crystal & space group & case & functional & remark & work function [eV] \\
\hline
hexagonal Co$_{3}$Zn & P$\bar{6}$m2 & (11$\bar{2}$0)-oriented surface, 3.8 Å thick film & HSE06 & doubtful: the cells may be in different spin or electronic states, so their differences needn't come from the stated change & 3.94 \\